{"compound": "CGa₄", "space_group": "R3̄m", "method": "r2SCAN", "calculated density [g/cc]": 6.263, "mean NN distance [angstrom]": 2.421, "a [angstrom]": 3.213, "lattice parameter c [angstrom]": 25.88, "shortest interatomic distance involving Ga [angstrom]": 2.151}
{"compound": "BiSbSe₄Sn", "system": "isolated sheet", "method": "PET-MAD-S 1.6 (machine-learned potential)", "E_f [eV atom⁻¹]": -0.4}